First-principles data

MoTe2 in R3m, no. 160, temperature: 900, bands: hse06 / Boltzmann transport with scattering in proportion to the density of states (r2SCAN's bands fitted to HSE06's, with spin-orbit coupling) / thermoelectric power of the undoped compound at 900 K, with relaxation time inversely proportional to the density of states -369 uV/K
UWO5 in P2221, temperature: 300, mass of: W, mass: 48.0 / Boltzmann equation in r2SCAN, with W's mass set to 48 (remark: without scattering by electrons or spins) / Tr(κ_ph)/3 at room temperature from the phonon Boltzmann equation at the r2SCAN level, with one atomic species assigned a different mass 8.37 W/m·K / largest principal value of the r2SCAN BTE lattice thermal conductivity tensor at room temperature with the mass of one element artificially altered 10.25 W/m·K / lowest directional κ_L at room temperature (r2SCAN, phonon BTE, mass of one element altered) 5.91 W/m·K / ratio of maximum to minimum directional lattice thermal conductivity at room temperature from the Boltzmann transport equation with r2SCAN and an altered atomic mass for one element 1.73 / orientationally averaged lattice thermal conductivity κ_l at room temperature with monoisotopic elements and mass substitution on one species (Peierls–Boltzmann equation, r2SCAN) 8.39 W/m·K / κ_L along a at room temperature (BTE, r2SCAN, one element's mass modified) 10.25 W/m·K